Simulation summary

Task: estimate the rev-vdW-DF2 result for a parallel bilayer of BN in Ab Ab stacking (strain: -4% biaxial, stacking order: bottom → top, anions: uppercase) (remark: not checked against measurements; sensitive to the choice of valence shells).
Answer: energy relative to Ab Bc stacking 22.55 meV per unit cell and interlayer distance between facing atomic planes 3.519 angstrom